* Ta4TiC5 [#166], vanadium at the tantalum position (site 2 of 2), 1-in-16 replacement: PET-OMAD-S (machine-learned potential) substitution energy 0.5 eV